DFT results

DFT-r2SCAN gives Al5P3Se3 (space group Pmm2) a Fröhlich α for holes of 0.93 and a Fröhlich α for electrons of 0.50.

DFT-r2SCAN predicts that hexagonal YInO₃ (space group No. 185) has a Fröhlich α for holes of 4.1 and a Fröhlich α for electrons of 1.5.

DFT-r2SCAN predicts that Ag3Cu3P2S8 (space group P1) has a Fröhlich α for holes of 0.61 and a Fröhlich α for electrons of 0.33.

DFT-r2SCAN predicts that GaAlP₂ (space group No. 160) has a Fröhlich α for holes of 0.30 and a Fröhlich α for electrons of 0.24.

DFT-r2SCAN gives Al₂SbAs (space group No. 122) a Fröhlich α for holes of 0.21 and a Fröhlich α for electrons of 0.17.

DFT-r2SCAN gives WMo₃Se₈ (space group No. 187) a Fröhlich α for holes of 0.035 and a Fröhlich α for electrons of 0.024.

DFT-r2SCAN gives β-GaTe a Fröhlich α for holes of 0.27 and a Fröhlich α for electrons of 0.22.

DFT-r2SCAN gives Cd₃ZnTe₄ (space group No. 121) a Fröhlich α for holes of 0.64 and a Fröhlich α for electrons of 0.29.

DFT-r2SCAN gives alpha-SrSiO₃ a Fröhlich α for holes of 14 and a Fröhlich α for electrons of 2.8.

DFT-r2SCAN gives Sn₂OF₅ (space group No. 12) a Fröhlich α for holes of 8.3 and a Fröhlich α for electrons of 3.6.

DFT-r2SCAN predicts that quartz-type AlAsO₄ has a Fröhlich α for holes of 7.5 and a Fröhlich α for electrons of 1.8.

DFT-r2SCAN gives MgZnSe₂ (space group No. 115) a Fröhlich α for holes of 1.3 and a Fröhlich α for electrons of 0.55.

DFT-r2SCAN predicts that Mg₂FeH₆ (space group No. 225) has a Fröhlich α for holes of 7.8 and a Fröhlich α for electrons of 2.4.

DFT-r2SCAN predicts that chalcopyrite CdGeP2 (space group I-42d) has a Fröhlich α for holes of 0.17 and a Fröhlich α for electrons of 0.10.

DFT-r2SCAN gives VOF3 (space group P21/c) a Fröhlich α for holes of 11 and a Fröhlich α for electrons of 14.

DFT-r2SCAN predicts that LiAlMo2O8 (space group P-1) has a Fröhlich α for holes of 8.1 and a Fröhlich α for electrons of 6.8.